Calculated properties

MACE-MPA-0 (machine-learned potential) predicts that Ba2Ir3RhGa10 (Cm) (remark: doubtful: the cell and its end members may not have kept one structure) has a ΔE_mix vs. Immm BaIr2Ga5 and Immm BaRh2Ga5 of 1.654 meV atom⁻¹.
r2SCAN+SOC predicts that Ba2IrRh3Ga10 (Cm) (remark: doubtful: it includes the strain energy of another functional's geometry) has a ΔE_mix vs. Immm BaIr2Ga5 and Immm BaRh2Ga5 of -0.310 meV atom⁻¹.